Crystal  Space group  Functional  Result  measured
Ca5 Mn7 O24 Sr3 Ti1  Cm  r2SCAN+U  valence band effective density of states N_v at room temperature 4.1e+19 cm⁻³; E(VB) − E(VB−1) in the spin channel of the valence-band maximum 0.05 eV; separation of the valence-band edges of the two spin channels 0.04 eV  -
Bi1 La6 Sb5  C2/m  r2SCAN+rVV10  DOS at the Fermi level 0.071 per eV per atom  -
Be2 Li1 Rh2  P4/mbm  DFT-r2SCAN  average atomic basin volume of lithium from Bader analysis 2.9 Å^3; average atomic basin volume of rhodium from Bader analysis 23.1 Å^3; average atomic basin volume of beryllium from Bader analysis 2.4 Å^3  -
bcc V  -  DFT-r2SCAN  G 29.3 GPa; Young's modulus (Y) 83.6 GPa; ν 0.43; density 6.38 g/cm³; bulk modulus B 194 GPa; universal anisotropy index (5G_V/G_R + K_V/K_R − 6) 2.6  shear modulus 46.9 GPa (293 K), Young's modulus 130 GPa (bcc), Poisson's ratio 0.36 (293 K), density 6.12 g/cm³ (bcc, 293 K), bulk modulus 158 GPa
C1 Ti2 Zn1  R-3m  DFT-r2SCAN  unscreened free-carrier plasma energy ħω_p 3.67 eV; unscreened plasma energy (minimum over polarisation directions) 3.08 eV; lowest plasmon energy ħω_pl 16.21 eV; solar absorptivity of the opaque material 47 %; T_lum (film thickness 10 nm) 32 %; spectral width of the hyperbolic regime 0.00 eV  -
Pd2Au6Ga  P-1  DFT-r2SCAN  volume 16.8 Å3/atom  -
Ac2 Dy1 Te6 Tl3  C2/m  r2SCAN+rVV10  volume 37.8 Å3/atom  -
Ba3 Ga1 Mg1  Cmcm  r2SCAN+rVV10  resistivity × MFP, worst axis 158 ×10⁻¹⁶ Ω m²  -
Mg1 O8 Rh3 Zn2  R-3m  DFT-r2SCAN  11 component of the elastic stiffness tensor in Voigt notation 306 GPa; 12 component of the elastic stiffness tensor in Voigt notation 157 GPa; 13 component of the elastic stiffness tensor in Voigt notation 129 GPa; 33 component of the elastic stiffness tensor in Voigt notation 250 GPa; 44 component of the elastic stiffness tensor in Voigt notation 57.5 GPa; 14 component of the elastic stiffness tensor in Voigt notation 9.3 GPa  -
As4 Mo5  I4/m  DFT-r2SCAN  wavelength of the dip in reflectivity 490 nm; reflectance at the dip 45 %  -
Dy3 Fe1 Ga1 Se7  P6_3  DFT-r2SCAN  G 28.0 GPa; Young's modulus (Y) 72.1 GPa; ν 0.29; density 6.91 g/cm³; bulk modulus B 56.7 GPa; universal anisotropy index (5G_V/G_R + K_V/K_R − 6) 0.00  -
Ca5Ir  Pnma  DFT-r2SCAN  iridium 5d occupation number per atom 8.9; barycentre of the filled part of the Ir 5d band referenced to the Fermi energy -2.04 eV  -